| Formula | System | Method | Remark | Thermodynamic threshold (T = 0 K) [eV] |
|---|---|---|---|---|
| the gas-phase dissociative electron attachment e⁻ + SnCl3(dmae) → SnCl3 + dmae⁻ | dmae: 2-dimethylaminoethoxo | ωB97M-V//ωB97X-D3(BJ) | not checked against measurements | 1.99 |
| gas-phase ion-pair formation e⁻ + GaMe(iBu) → GaMe⁺ + iBu⁻ + e⁻ | - | ωB97M-V//ωB97X-D3(BJ) | not checked against measurements | 8.99 |